DFT results

Q: What does r2SCAN+rVV10 give for Cu4Al4Si7Se18 (C2)?
A: The net spin moment is 0.00 μB per atom.

Q: What does r²SCAN give for Mo₂Ta₆LaC₈ (P-1)?
A: The net spin moment is 0.00 μB per atom.

Task: estimate the r²SCAN result for Zr₂Si₂SbSe (P4/nmm).
Answer: net spin moment 0.00 μB per atom

Task: estimate the r2SCAN+rVV10 result for AsS₂ (C222₁).
Answer: net spin moment 0.00 μB per atom

Q: What does r²SCAN give for LiBa2Sn (Pnma)?
A: The net spin moment is 0.00 μB per atom.

Task: estimate the HSE06+D3 result for P₂O₃ (diphosphorus trioxide) (P-1).
Answer: net spin moment 0.00 μB per atom

Task: estimate the r2SCAN+rVV10 result for Bi₂S₃ (bismuth trisulfide) (Fddd).
Answer: net spin moment 0.00 μB per atom

Q: What does HSE give for double perovskite PtNiLa₂O₆?
A: The net spin moment is 0.00 μB per atom.

Task: estimate the B3LYP result for TiBe₈Zn₈Ge₁₅N₃₂ (P-4).
Answer: net spin moment 0.00 μB per atom

Q: What does r²SCAN give for Nb₃CaO₆ (P6₃22)?
A: The net spin moment is 0.00 μB per atom.

Q: What does r²SCAN give for Zr₂ScLiN₄ (R-3m)?
A: The net spin moment is 0.00 μB per atom.

Q: What does r2SCAN+rVV10 give for Bi₃La₄Te (Cmmm)?
A: The net spin moment is 0.00 μB per atom.

Task: estimate the r²SCAN result for InNiNd (P-62m) (remark: 4f moments left out).
Answer: net spin moment 0.00 μB per atom
Experimentally, it has a saturation moment per atom of 0.533 μB (Fe2P type, printed per rare-earth atom).

Q: What does r²SCAN give for RaLa2O4 (Pnma)?
A: The net spin moment is 0.00 μB per atom.

Q: What does HSE06+D3 give for AlZnSbTe (R3m)?
A: The net spin moment is 0.00 μB per atom.

Task: estimate the r²SCAN result for HgCdBe2Te4 (I-4).
Answer: net spin moment 0.00 μB per atom

Task: estimate the r²SCAN result for ZnZrF₆ (zinc fluorozirconate) (R-3).
Answer: net spin moment 0.00 μB per atom

Task: estimate the r²SCAN result for BiHf₆N₂ (P-31m) (remark: the magnetic order is undecided).
Answer: net spin moment 0.03 μB per atom

Task: estimate the HSE06+D3 result for SnTiMg₂As₄ (I-42m).
Answer: net spin moment 0.00 μB per atom

Q: What does r²SCAN give for ZrHfSr₂O₆ (P2₁/c)?
A: The net spin moment is 0.00 μB per atom.

Q: What does HSE give for Al₂Mg₂S₅ (P-3m1)?
A: The net spin moment is 0.00 μB per atom.

Q: What does r²SCAN give for TiFeCo2 (Fm-3m)?
A: The net spin moment is 1.43 μB per atom.

Task: estimate the r²SCAN result for MgSiN₂ (magnesium silicon nitride) (Pmc2₁).
Answer: net spin moment 0.00 μB per atom

Task: estimate the r²SCAN result for TiSi₂P₂SeS (Pnma).
Answer: net spin moment 0.00 μB per atom

Q: What does r2SCANh give for Rh₂Ga₂₇In₃O₄₈ (P1)?
A: The net spin moment is 0.00 μB per atom.

Task: estimate the r²SCAN result for Ni₂Ca₂O₅ (Pbam).
Answer: net spin moment 0.00 μB per atom

Q: What does r²SCAN give for orthorhombic lithium magnesium nitride?
A: The net spin moment is 0.00 μB per atom.

Q: What does r²SCAN give for PtLu₂Si₃ (P6/mmm)?
A: The net spin moment is 0.00 μB per atom.

Q: What does r²SCAN give for Rb₂Si₃O₇ (P6₃/mmc)?
A: The net spin moment is 0.00 μB per atom.

Task: estimate the r2SCAN+rVV10 result for Ta₂Te (P4/nmm).
Answer: net spin moment 0.00 μB per atom

Task: estimate the r²SCAN result for W₂AcTlO₈ (I-4).
Answer: net spin moment 0.00 μB per atom

Task: estimate the r²SCAN result for V5B12 (P6/mmm).
Answer: net spin moment 0.00 μB per atom